Calculated properties

r²SCAN ΔSCF on HSE06 geometries run on SiO2-covered Si(110) (model #2), Si atom (bonded to 4 O at 1.61 to 1.63 Å; 0.4 Å into the amorphous SiO2 from the interface) in a stack (remark: atoms' shifts narrowly missed their lab check; one small model of the interface; the frozen core made Si's shifts 12% too large in test molecules; includes this model's interface dipole) finished: ΔBE(Si 2p) vs. the mean in the Si interior = 3.75 eV